Computed values

At the TASK level, ZnPb2S3 (Immm) (remark: doubtful) shows a directional harmonic mean hole mass ⟨1/mh*⟩⁻¹ of 0.315 m₀. At the r2SCAN meta-GGA level, Ca1 K2 O4 Sn1 (P2/m, monoclinic) (remark: doubtful) shows a directional harmonic mean hole mass ⟨1/mh*⟩⁻¹ of 1.377 m₀. At the HSE06 hybrid DFT level, Ca3 Pb1 S6 Sn2 (C2/m, monoclinic) (remark: doubtful: the gap is so narrow that the bands may be inverted) shows a directional harmonic mean hole mass ⟨1/mh*⟩⁻¹ of 0.052 m₀. According to TASK, Ag2 Br4 Pb1 (C2/m, monoclinic) has a directional harmonic mean hole mass ⟨1/mh*⟩⁻¹ of 1.640 m₀. According to DFT-LDA, Ag3 Au1 Se2 (R-3m, rhombohedral) (remark: doubtful: it relaxed to a cell whose proportions differ from the given one's by over 8%) has a directional harmonic mean hole mass ⟨1/mh*⟩⁻¹ of 0.532 m₀. At the DFT (PBEsol) level, Cu1 Lu3 Sb2 Te2 (P-4m2, tetragonal) shows a directional harmonic mean hole mass ⟨1/mh*⟩⁻¹ of 0.737 m₀. According to AK13, CsCd4P3 (P4/mmm) has a directional harmonic mean hole mass ⟨1/mh*⟩⁻¹ of 0.684 m₀. At the r2SCAN meta-GGA level, Lu1 O4 Sb1 (I4_1/a, tetragonal) (remark: doubtful) shows a directional harmonic mean hole mass ⟨1/mh*⟩⁻¹ of 3.127 m₀. According to TASK, Ba1 K1 Sb1 (F-43m, cubic) (remark: doubtful) has a directional harmonic mean hole mass ⟨1/mh*⟩⁻¹ of 1.390 m₀. According to r2SCAN meta-GGA, Sc2Te3 (R-3) has a directional harmonic mean hole mass ⟨1/mh*⟩⁻¹ of 0.218 m₀. According to DFT (PBEsol), Br1 H1 P2 Sr4 (R-3m, rhombohedral) (remark: doubtful) has a directional harmonic mean hole mass ⟨1/mh*⟩⁻¹ of 0.900 m₀. According to DFT (PBEsol), Ba1 O4 Sn3 (P-62c, hexagonal) has a directional harmonic mean hole mass ⟨1/mh*⟩⁻¹ of 0.803 m₀, an isotropic shear modulus μ (Hill approximation) of 21.67 GPa, a VRH-averaged elastic modulus E of 55.36 GPa, a single-crystal elastic constant C11 of 54.11 GPa and a single-crystal elastic constant C12 of 33.70 GPa. At the r2SCAN meta-GGA level, Cd5 S4 Se2 Zn1 (Cm, monoclinic) shows a directional harmonic mean hole mass ⟨1/mh*⟩⁻¹ of 0.386 m₀. According to HLE17, Cs2PdO2 (Cmc21) has a directional harmonic mean hole mass ⟨1/mh*⟩⁻¹ of 2.832 m₀. According to DFT (PBEsol), Ga1 O1 P1 Se2 Te1 (P1, triclinic) has a directional harmonic mean hole mass ⟨1/mh*⟩⁻¹ of 0.853 m₀, an isotropic shear modulus μ (Hill approximation) of 14.49 GPa, a VRH-averaged elastic modulus E of 35.42 GPa, a ν_VRH of 0.222 and an aggregate compressional wave velocity VP of 3.001 km s⁻¹. At the DFT-LDA level, C5 Si4 Sn1 (R3m, rhombohedral) shows a directional harmonic mean hole mass ⟨1/mh*⟩⁻¹ of 0.592 m₀.